Calculated properties

Calculations on antifluorite beryllium carbide with GGA-PBE yield a crystal density of 2.46 g/cc, a formation energy with respect to competing phases of -234 meV atom⁻¹ and an atomisation energy per atom of 5.34 eV/atom. Measurements on it find a density of 2.44 g/cm³ (X-ray) and a cohesive energy of 5.12 eV per atom (cubic, atomization energy from thermochemical data at 298 K).

With r2SCAN+U, we obtain for AlBa2FeO6 (P63mc) a magnetization M of 0.0 μB per atom.

Calculations on CrHfLiO4 (Imma) with r²SCAN yield a ΔHf of -2.9 eV/atom.

Calculations on CrF3 (R-3c) with r²SCAN yield a magnetization M of 0.0 μB per atom.

Calculations on indium monofluoride (Fddd) with HSE yield a calculated Eg of 1.1 eV.

Calculations on BaLi2O4Zn2 (C2/m) with r²SCAN yield a crystal density of 5.31 g/cc, a formation energy with respect to competing phases of 13 meV atom⁻¹ and an atomisation energy per atom of 4.19 eV/atom.

With r²SCAN, we obtain for CrB-type vanadium monoboride (Cmcm) a ΔHf of -0.9 eV/atom. Experiment gives it a formation enthalpy of -138.49 kJ/mol (298 K).

Calculations on Cu3KS2 (P63/mmc) with HSE yield a magnetization M of 0.0 μB per atom.

With r²SCAN, we obtain for CsMnCoAs2 (P4/mmm) a V/N of 24 Å3/atom.

With HSE, we obtain for lutetium oxychloride (Pmmn) a calculated direct band gap of 6.65 eV.

With a test of r2SCAN's magnetic order (no splitting calculated), we obtain for CoCuF6Rb (Cc) a mean AM spin splitting at the HSE06 level of 0.000 eV.

With r²SCAN, we obtain for Cu2O5RbV (P4mm) a ΔHf of -1.6 eV/atom.

With r2SCAN+U, we obtain for Ba2FeO6Zr (Fm-3m) a maximum local magnetic moment of 3.64 Bohr magnetons, a magnetization of 0.00 T, an abs((N_↑ − N_↓)/(N_↑ + N_↓)) at EF of 0.0 % and a lowest energy among non-FM spin configurations, referenced to FM of -9.5 meV per magnetic atom.

With r²SCAN, we obtain for Mg(OH)F (Pnma) a magnetization M of 0.0 μB per atom.

With HSE, we obtain for CsNa2I3 (Immm) a calculated direct band gap of 4.60 eV.

With GGA-PBE, we obtain for Tl2BiF5 (C2/c) a magnetization M of 0.0 μB per atom.

Calculations on Ba2Li3N4Nb (C2/c) with r²SCAN yield a magnetization M of 0.0 μB per atom.

With PBE0, we obtain for BiAlF6 (P4122) a ΔHf of -3.0 eV/atom.

Calculations on CdCl2-type cadmium(II) bromide with vdW-DF3-opt2 yield a V/N of 29 Å3/atom.

With r²SCAN, we obtain for HfFe4Co (F-43m) a maximum local magnetic moment of 2.57 Bohr magnetons, a magnetization of 1.61 T, an abs((N_↑ − N_↓)/(N_↑ + N_↓)) at EF of 60 % and a lowest energy among non-FM spin configurations, referenced to FM of 160.2 meV per magnetic atom.

Calculations on Ca7Fe2O9 (P-3m1) with r2SCAN+U yield a ΔHf of -2.9 eV/atom.

With r2SCAN+U, we obtain for Mn2O(AsO4) (C2/c) a ΔHf of -1.8 eV/atom.

Calculations on CdLi2Si (Pmma) with r²SCAN yield a magnetization M of 0.0 μB per atom.

With r²SCAN, we obtain for CsRb3Te2 (P21/m) a ΔHf of -1.2 eV/atom.

Calculations on Cl6MnNb (P2/m) with r2SCAN+U+rVV10 yield a ΔHf of -1.5 eV/atom.

With GGA-PBE, we obtain for Br2Li5N (P4/mmm) a calculated direct band gap of 0.89 eV.

With PBEsol+DMFT at 600 K, paramagnetic, we obtain for Na2NiScO4 (P-1) (double counting: following, kelvin: 600) a DMFT band gap in the paramagnetic phase of 0.4 eV, a largest dynamically screened local magnetic moment along a single axis in the paramagnetic phase (DMFT) of 1.0 Bohr magnetons and a largest DMFT instantaneous on-site magnetic moment (z component) of 1.37 Bohr magnetons.

Calculations on InK5Te4 (I-4) with r2SCAN+rVV10 yield a crystal density of 3.06 g/cc and an atomisation energy per atom of 2.78 eV/atom.

With GGA-PBE, we obtain for vysotskite (palladium(II) sulfide) a ΔHf of -0.4 eV/atom. Experiment gives it a formation enthalpy of -77 kJ/mol (tetragonal).

With r²SCAN, we obtain for Au2CaP2Sr (P63/mmc) a ΔHf of -1.0 eV/atom.

With r²SCAN, we obtain for CdCsH3 (Pnma) a magnetization M of 0.0 μB per atom.

With r2SCAN+U, we obtain for CrO4Os (P-421m) a V/N of 10 Å3/atom.